Computed values

Ga9Cu2Ca3 in Immm, Si dopant on a Ga site (Si_{Ga}) (6-fold site), 5.56% Si-doped / r2SCAN meta-GGA / electronic DOS in a window of about ±0.4 eV centered on the Fermi energy 0.265 states/eV per atom
PdZrMg in P31m, neutral Pd vacancy (V_{Pd}) (9-fold site), supercell size: 27 atoms / r2SCAN meta-GGA / mean outward NN displacement Δr around the defect 0.009 Å / maximum atomic displacement in the host lattice 0.181 Å
Pt2MgCa2, (100)-cut slab, ~9 Å thick, outermost Ca replaced by Sr / DFT (PBEsol) / vacuum work function 2.94 eV
Y5GeTe4 in I4/m, (001) surface, 9.0 Å film / r2SCAN+rVV10 / electronic DOS in a window of about ±0.2 eV centered on the Fermi energy 0.442 states/eV per atom
NiV5 in Cmmm, (010) surface plane, 18.1-Å-thick slab / DFT (PBEsol) / surface energy γ 3.17 J/m2
Sn3Si2CGe4 in C2 / DFT (PBEsol) / V/N 22.1 Å^3/atom
PtNaRbF6 in P312, neutral F vacancy (V_{F}), 27 atoms per supercell, pure elements as reference / HSE06 hybrid DFT (remark: doubtful: it includes the strain energy of another functional's geometry) / energy of formation 3.33 eV
Co2RhIr in I-4m2, (100) surface plane, 7.2-Å-thick slab / r2SCAN meta-GGA / surface energy γ 2.44 J/m2
TiSc2As3 in I4/mmm, (110) surface plane, 5.3-Å-thick slab / HSE06 hybrid DFT / electronic DOS in a window of about ±0.2 eV centered on the Fermi energy 0.190 states/eV per atom
Mo3BaSe3 in P63/m, (0001) surface plane, 11.2-Å-thick slab / r2SCAN meta-GGA / vacuum work function 3.12 eV
potassium hydrosulfide in Pmc21, P dopant on a S site (P_{S}) (site 2 of 2), 1 of 8 replaced / DD-RSH-CAM (remark: doubtful) / computed width of the largest electronic gap close to EF 4.038 eV
Nb2AlTiC4 in P-1, neutral Al on the Nb site (Al_{Nb}), supercell size: 32 atoms / r2SCAN meta-GGA / mean outward NN displacement Δr around the defect -0.018 Å / maximum atomic displacement in the host lattice 0.046 Å
SnSi3 in P3m1, Al dopant on a Sn site (Al_{Sn}) (site 2 of 2), 1 of 8 replaced / r2SCAN+SOC / substitutional energy -0.18 eV
Ni3Co3ZrSi6 in Cmm2 / MACE-MPA-0 (machine-learned potential) / max. Γ phonon freq. (computed cell) 430.0 cm^-1 / ΔE_mix vs. P6/mmm ZrCo6Si6 and P6/mmm ZrNi6Si6 -6.033 meV atom⁻¹
TaNb4ZrGe4 in P4/m / r2SCAN meta-GGA / crystallographic density Dx 9.102 g/cm^3 / average nearest-neighbour interatomic distance 2.630 Å / a 6.930 Å / cell parameter along the c axis 3.549 Å / mean nearest-neighbour (NN) distance of zirconium for a coordination number of 4 2.721 Å / mean nearest-neighbour (NN) distance of niobium for a coordination number of 4 2.681 Å
Al5Pt4Rh in P4/m, (110) surface plane, 4.8-Å-thick slab / r2SCAN meta-GGA / average nearest-neighbour interatomic distance 2.491 Å / distance between the top and bottom atomic planes of the slab 3.445 Å / minimum distance between any two atoms 2.466 Å